Calculated properties

According to B2GP-PLYP-D3(BJ)//ωB97X-D3(BJ), gaseous IrO2H2⁻ (triplet, anion of: dihydridodioxoiridium) (remark: a ground state's spin is unsure) has an Eel(S = 0) − Eel(S = 1) of -0.18 eV.
According to HSE06, a C_i center in AlN (charge +3, spin 1/2, about C3v symmetry, nucleus: Al with 3 N at 1.83 to 1.85 Å, 3.86 Å from the atom with the most spin, mean of 3 alike) (remark: this charge is never the stable one; a lower, rearranged state exists; the isotropic part lacks core polarization) has a smallest-magnitude principal value of the ²⁷Al hyperfine tensor of 2.86 MHz, a principal ²⁷Al hyperfine coupling of second-largest magnitude of 2.97 MHz and a principal ²⁷Al hyperfine coupling of largest magnitude of 5.87 MHz.